According to HSE06, hexagonal InTi₆Sb₂ [P6̄2m] has a density of states within about 0.2 eV of the Fermi level of 0.369 states/eV per atom.
At the r2SCAN level, orthorhombic NiMgO₂ [Pmmm] (uniaxial [001] strain of -4.5%) shows a volume of 8.9 Å³/atom.